Calculated properties

| Crystal | Case | Functional | Remark | Energy relative to the same capacitor with a polar film [meV per formula unit] |
|---|---|---|---|---|
| shorted capacitor of monoclinic (P21/c) Hf0.5Zr0.5O2 (001) between RuAl(110) electrodes | 8 cation planes thick, ordered alloy, clamped to the polar phase's lattice, twofold axis a along the polar phase's long axis, CsCl-type RuAl strained to fit the film, abrupt single-domain model | PBEsol with a finer k-mesh on r2SCAN+rVV10 geometries | not checked against measurements | -36 |
| a shorted capacitor of tetragonal (P42/nmc) Hf0.5Zr0.5O2 (100) between O-ended IrO2(100) electrodes | 8 cation planes thick, ordered alloy, clamped to the polar phase's lattice, pseudocubic indices, fourfold axis in the plane along the polar phase's long axis, rutile IrO2 strained to fit the film, abrupt single-domain model | PBEsol with a finer k-mesh on r2SCAN+rVV10 geometries | not checked against measurements; an electrode reconstructed; the reference film became distorted at an interface | -16 |